Simulation summary

- intermetallic Mg$_3$W$_5$Ag$_2$ (No. 123): r2SCAN meta-GGA magnetic moment 0.00 Bohr magnetons per atom
- LiGeO$_2$ (No. 56): r2SCAN meta-GGA magnetic moment 0.00 Bohr magnetons per atom
- Cr$_2$Si (chromium silicide) (No. 164): r2SCAN meta-GGA (remark: the magnetic order is undecided) magnetic moment 0.67 Bohr magnetons per atom
- BiFe$_3$O$_6$ (bismuth iron oxide) (No. 33): r²SCAN+U+rVV10 magnetic moment 0.00 Bohr magnetons per atom
- InAlO$_3$ (indium aluminum oxide) (No. 12): r²SCAN+rVV10 magnetic moment 0.00 Bohr magnetons per atom
- Sm2NiGeRu2O12 (P312): r²SCAN+rVV10 (remark: 4f moments left out) magnetic moment 0.00 Bohr magnetons per atom
- GaCr2TiN2 (P63/mmc): r2SCAN meta-GGA magnetic moment 0.00 Bohr magnetons per atom
- Li$_5$MgSbTe$_2$ (No. 164): r²SCAN+rVV10 magnetic moment 0.00 Bohr magnetons per atom
- Ga$_2$TaO$_5$ (gallium tantalum oxide) (No. 7): r2SCAN meta-GGA magnetic moment 0.00 Bohr magnetons per atom
- PtGa$_2$SiS$_6$ (No. 2): r²SCAN+rVV10 magnetic moment 0.00 Bohr magnetons per atom
- GeTaO$_4$ (No. 63): r2SCAN meta-GGA magnetic moment 0.00 Bohr magnetons per atom
- Ir$_2$O$_3$F (No. 38): r2SCAN meta-GGA magnetic moment 0.00 Bohr magnetons per atom
- Ba$_2$Ru$_2$ZnSb$_4$ (barium ruthenium zinc antimonide) (No. 107): r2SCAN meta-GGA magnetic moment 0.00 Bohr magnetons per atom
- GaNbO3 (R-3): r2SCAN meta-GGA magnetic moment 0.00 Bohr magnetons per atom
- Cu$_2$FeF$_6$ (copper iron fluoride) (No. 14): HSE06 hybrid DFT magnetic moment 0.00 Bohr magnetons per atom
- LiZr2S3 (P31): r2SCAN meta-GGA magnetic moment 0.00 Bohr magnetons per atom
- Ti$_3$Mn$_3$N (titanium manganese nitride) (No. 227): r2SCAN meta-GGA magnetic moment 0.16 Bohr magnetons per atom
- intermetallic ScFe$_2$Sn (No. 139): r2SCAN meta-GGA magnetic moment 0.00 Bohr magnetons per atom
- intermetallic MoRh$_2$Cu (No. 123): r2SCAN meta-GGA magnetic moment 0.00 Bohr magnetons per atom
- YCuTeS (No. 156): r²SCAN+rVV10 magnetic moment 0.00 Bohr magnetons per atom
- K$_3$Cu$_4$Te$_4$ (potassium copper telluride) (No. 194): HSE06+D3 magnetic moment 0.00 Bohr magnetons per atom
- Ag3GaI4 (Cm): r²SCAN+rVV10 magnetic moment 0.00 Bohr magnetons per atom
- manganese monouranate (No. 74): r²SCAN+U magnetic moment 0.83 Bohr magnetons per atom
- LiBeAlO$_3$ (lithium beryllium aluminum oxide) (No. 160): r2SCAN meta-GGA magnetic moment 0.00 Bohr magnetons per atom